{"formula": "t-phase HfO2 (P42/nmc) with 12.5% Bi (cation-site basis) and 3.12% compensating O vacancies (O-site basis)", "case": "zero external stress, random alloy modelled by one Hf28Bi4O62 SQS", "xc": "r2SCAN+rVV10", "remark": "not checked against measurements; the tetragonal cell is distorted, and is tetragonal only on average", "one third of the trace of the optical dielectric tensor": 4.97}
{"formula": "amorphous mixed oxide of indium, gallium and zinc in the atomic proportions 2:1:1", "case": "In atom (bonded to 6 O; 3.75 Å from the defect) at an O vacancy holding one H (charge -1; as H on metal; the missing O was bonded to 3 In and 1 Zn; nearest metals Ga at 1.6 Å, In at 1.7 Å, In at 2.4 Å, Zn at 3.0 Å and In at 3.6 Å)", "xc": "r²SCAN", "remark": "not checked against measurements; a learned potential made the glass; metals trap two of the electrons, and in HSE06 such forms are almost never as stable as charge +1; without the cell's charged background, about 0.2 eV higher per unit of positive charge; with the core hole its sign may differ", "initial-state chemical shift of the In 1s binding energy from its mean in the defect-free film [eV]": -0.14, "In 1s BE shift (initial state only, same atom, defective minus pristine) [eV]": -0.09}
{"formula": "α-cristobalite SiO2(101) surface with 4.9 single silanol groups/nm²", "case": "reaction O-H* + NbCl5 → O-NbCl4* + HCl (first ligand exchange), lateral cell size 1.63 nm²", "xc": "HSE06-D3(BJ)//r2SCAN+rVV10", "remark": "r2SCAN+rVV10 missed its lab check on barriers", "activation energy from the adsorbed state [eV]": 0.56, "transition-state energy relative to the separated reactants [eV]": -0.56, "reverse barrier (from an intermediate) [eV]": 0.58, "overall energy barrier including desorption (largest rise from any state to a subsequent one) [eV]": 0.56}
{"formula": "clean Ru(0001) surface", "case": "tetrakis(dimethylamido)hafnium adsorbed on a full inhibitor layer of chlorotrimethylsilane (bound by SiMe3Cl → SiC3H8Cl* + ½ H2; 1.9 per nm²), less one molecule per cell,, slab cell with a surface area of 1.57 nm²", "xc": "rev-vdW-DF2//r2SCAN+rVV10", "remark": "not checked against measurements; includes a rearrangement of the surface; the inhibitors move aside, over an unknown barrier; the reference layer relaxed to a lower form", "energy of molecular adsorption, with negative values meaning bound [eV]": -1.71}
{"formula": "fluorinated (-111)-oriented slab of monoclinic HfO2 with 18.3 × 10¹⁴ fluorine atoms per cm²", "case": "reaction Hf* + F* + Hhfac(g) → Hf(hfac)* + HF(g) at a top Hf atom (originally bonded to already come out onto the surface, 6.3 Å from its site, and has 6 F), 1.31 nm² cell of a rebuilt version of the surface", "xc": "HSE06-D3(BJ)//r2SCAN+rVV10", "remark": "not checked against measurements; the surface has many rebuilt forms, and lower ones may exist; the surface is metastable, as it has a lower form", "energy change on ligand uptake [eV]": -0.32}
{"formula": "gas-phase dissociative electron attachment e⁻ + GeMe(NH2) → GeMe⁻ + NH2", "xc": "CCSD(T)//ωB97X-D3(BJ)", "remark": "not checked against measurements", "thermochemical threshold at 0 K [eV]": 2.97}
{"formula": "hydroxylated monoclinic ZrO2(-111) surface (4.5 bridging OH/nm²)", "case": "surface Zr atom (bonded to 6 O, and to N of the adsorbate; 1.8 Å below the adsorbate-free surface's top heavy atom; one of 2 alike) beside reacted benzotriazole (split into C6H4N3 (on Zr) and H (on O)), coverage 0.75 × 10¹⁴ cm⁻²", "xc": "r2SCAN+rVV10", "remark": "other products may be lower", "Zr-O bond length (min) [Å]": 2.06, "longest Zr–O bond length [Å]": 2.21, "Zr–N(ads) bond length [Å]": 2.41}
{"formula": "wurtzite AlN co-doped with 25% Mg and 25% Zr on the cation sublattice, with the dopants filling adjacent basal planes one after another", "case": "relaxed lattice, Al24Mg12Zr12N48 simulation cell, single ferroelectric domain", "xc": "HSE06", "remark": "the same calculation in r2SCAN+rVV10 missed its lab check", "d33 [pm/V]": 11.8, "d31 [pm/V]": -5.0, "d15 [pm/V]": -6.7, "d33,f with in-plane substrate clamping, along c [pm/V]": 6.75}
{"formula": "Co adatom on free-standing 1L 1H-WSe2 with a V_W + 3V_Se defect complex of adjacent sites, cut from the upper face", "case": "adsorbed from below", "xc": "r2SCAN+rVV10", "remark": "this method missed its lab check", "height relative to the layer mid-plane (negative below) [Å]": -0.56}
{"formula": "Mo_Ni defect 5.0 Å beneath the Ni/Si-terminated (010) surface of NiSi", "case": "axis convention b < a < c", "xc": "BEEF-vdW on rescaled rev-vdW-DF2 geometries", "remark": "the same calculation in rev-vdW-DF2 missed its lab check on pure metals", "Mo_Ni defect formation energy (μ_Mo from solid Mo, μ_Ni from ferromagnetic bulk Ni) [eV]": 1.57}
{"formula": "interstitial O near the interface of amorphous HfO2 on amorphous In3GaZn2O8", "case": "0.4 Å into the amorphous In3GaZn2O8 from interface 1, bonded to 1 Hf + 1 O + 2 Zn at charge 0, bonded to 2 In + 2 Zn at charge -2", "xc": "HSE06", "remark": "one site in one model; this method missed its lab check", "isotropic 17O hyperfine splitting constant of the atom bearing the most spin density, in the -1 charge state [MHz]": -42.4}
{"formula": "gas-phase dissociative electron attachment e⁻ + Ni(acac)2 → Ni(acac)⁻ + acac", "case": "acac: acetylacetonato", "xc": "ωB97M-V//ωB97X-D3(BJ)", "remark": "not checked against measurements; a ground state's spin is unsure; spin-contaminated", "thermochemical threshold at 0 K [eV]": 3.51}
{"formula": "SiO2 on the polar faces of GaN", "case": "N vacancy (charge -1; 5.9 Å into the GaN from the interface at the N face (000-1) of GaN; nearest its centre are Ga at 1.8 Å, Ga at 1.8 Å and Ga at 1.8 Å) in a stack", "xc": "PBEsol on HSE06 geometries", "remark": "atoms' shifts narrowly missed their lab check; one small model of the interface", "initial-state Ga 2p core-level shift (CLS) in binding energy due to the defect for a single atom at 1.8 Å from its centre (lower in value of 2 inequivalent sites there) [eV]": -0.33, "defect-induced initial-state Ga 2p binding-energy shift averaged over 2 atoms 1.8 Å from the defect center (higher-valued of 2 site types at that distance) [eV]": -0.25, "initial-state contribution to the defect-induced Ga 2p binding-energy shift of an atom 1.9 Å from the defect's center [eV]": -0.34, "change in N 1s binding energy on introducing the defect (initial-state model, 3-atom average at 3.0 Å from the defect centre) [eV]": -0.22, "initial-state N 1s core-level shift (CLS) in binding energy due to the defect for a single atom at 3.1 Å from its centre (lower in value of 2 inequivalent sites there) [eV]": -0.30, "defect-induced N 1s BE shift without final-state effects (one atom 3.1 Å from the defect center, higher signed value of the 2 site types there) [eV]": -0.23}
{"formula": "anti-ThCr2Si2-type La2BiO2", "case": "DFT-r2SCAN optimised crystal structure", "xc": "r2SCAN+SOC", "average Fermi velocity [×10⁵ m/s]": 8.19}
{"formula": "gaseous W(NtBu)", "case": "name: (tert-butylimido)tungsten", "xc": "ωB97M-V//ωB97X-D3(BJ)", "W-centred 5d character of the orbital holding the additional electron in the structurally relaxed anion [%]": 49, "N-centred 2p character of the orbital holding the additional electron in the structurally relaxed anion [%]": 13, "N-centred 2s character of the orbital holding the additional electron in the structurally relaxed anion [%]": 4, "added-electron orbital character not attributable to occupied free-atom shells (geometry-optimized anion) [%]": 27, "root-mean-square (RMS) radius of the orbital occupied by the extra electron in the geometry-optimized anion [Å]": 2.1}
{"formula": "Ti(cyclo[CCHCHCHCH]) adsorbed on Si/Ti-terminated C54-TiSi2(131) (axes a < b < c)", "xc": "r2SCAN+rVV10//rev-vdW-DF2", "remark": "the same calculation in rev-vdW-DF2 missed its lab check", "formation energy E_f with respect to solid titanium and gaseous CH4 and H2 [eV]": 4.64}
{"formula": "stepped Si(001)-(2×1) with rebonded SB steps, Cl-terminated except at the reaction site", "case": "reaction Br* + H* → HBr(g) (recombinative desorption) at two neighbouring rebonded atoms at a step's foot (Si-Br and Si-H), lateral cell area of 4.73 nm²", "xc": "r2SCAN+rVV10", "remark": "this method missed its lab check on barriers; the saddle may be that of another motion", "activation energy Ea [eV]": 2.93, "barrier for the back reaction of the adsorbed products [eV]": 0.06, "overall energy barrier including desorption (largest rise from any state to a later one) [eV]": 3.21}
{"formula": "a-SiCN:H with 21 at.% H (modeled as Si46N32C26H28)", "case": "reaction Si-N + HF → Si-F + H-N of one molecule with one Si-N bond, at one 1.81 Å bond picked for a low transition state, with the attacked Si bonded to 2 N and 2 C, and the leaving N to 3 Si at angles of 95° and 130° to the bond, in the product", "xc": "r2SCAN+rVV10", "remark": "the glass is a bond-switching model", "net Bader charge of the silicon atom under attack [e]": 2.96, "leaving N Bader charge [e]": -2.03, "AIM charge on the fluorine atom from the reactant molecule [e]": -0.88, "net Bader charge on the transferring H [e]": 0.48}
{"formula": "gas-phase ion-pair process e⁻ + Co(CO)(NO)(PF3) → Co(CO)(PF3)⁺ + NO⁻ + e⁻", "xc": "r2SCAN-D4//ωB97X-D3(BJ)", "remark": "not checked against measurements", "thermochemical threshold at 0 K [eV]": 9.45}
{"formula": "InAs (F-43m) with a substitutional aluminum concentration of 1.1×10²¹ cm⁻³ (6.25% of the indium sublattice)", "case": "neutral dopants in a periodic supercell, lattice constants fixed at the undoped r2SCAN+rVV10 values, without SOC", "xc": "r²SCAN", "remark": "not checked against measurements", "number of free carriers each dopant contributes to the host bands": 0.00}
{"formula": "HCl on OH-terminated hexagonal La2O3(0001) with 10.0 OH per square nanometre", "case": "coverage 0.83 per nm², reacted: split into Cl (on La) and H (on O), 1 Cl-H bond opened", "xc": "ωB97M-V//r2SCAN+rVV10", "remark": "not checked against measurements; one of several forms of this termination; the surface is metastable, as it has a lower form; other products may be lower", "reactive adsorption energy relative to the gas-phase molecule (negative = exothermic) [eV]": -2.15}
{"formula": "dissociation of gaseous FeI2(CO)2⁻ into FeI2(CO)⁻ and CO", "xc": "ωB97M-V//ωB97X-D3(BJ)", "remark": "not checked against measurements", "dissociation energy at 0 K [eV]": 0.65}
{"formula": "adlayer of acac on Si-terminated CoSi2(111)", "case": "1.49 nm² cell, acac: acetylacetonate", "xc": "rev-vdW-DF2", "remark": "the surface itself rearranges; a forced packing, past saturation", "work function of the adsorbate-covered surface at 6.1 per nm² [eV]": 4.20, "mean net charge per adsorbate from Bader analysis, coverage 6.1 per nm² [e]": -0.90}
{"formula": "gaseous ZrCp(NMe2)", "case": "name: (cyclopentadienyl)(dimethylamido)zirconium", "xc": "binary-encounter-Bethe (BEB) theory on Hartree-Fock orbitals with an ωB97M-V threshold", "remark": "not checked against measurements; Hartree-Fock's electronic state may differ from DFT's", "total electron-impact ionization cross section at 50 eV [Å²]": 23.5, "total electron-impact ionization cross section at 70 eV [Å²]": 24.4, "total electron-impact ionization cross section at 100 eV [Å²]": 23.5, "total electron-impact ionization cross section at 200 eV [Å²]": 18.4, "total electron-impact ionization cross section at 500 eV [Å²]": 10.7, "total electron-impact ionization cross section at 1000 eV [Å²]": 6.46}